At the r2SCAN level, interfacial W at coincident Mo(110)/Ru(0001) (substituting on the most open Mo site, one solute atom per 1.05 nm², matched at 15:16 surface cells, rotated by 24.7°, Ru strained by 3% and 0.9%) (remark: not checked against measurements; an idealized interface, with no sites tried inside the Ru) shows a dopant or impurity segregation energy, bulk Mo substitutional site as zero (negative if trapped) of 0.08 eV.
At the PBE0-D3(BJ) level, the gas-phase reaction GaH2(vinyl) → GaH3 + C2H2 (remark: not checked against measurements) shows a H_TS − H_reactants at 298 K, single step of 203.9 kJ mol⁻¹ and a single-step entropy of activation, ΔS‡, at 298 K and 1 bar of -7 J/(mol K).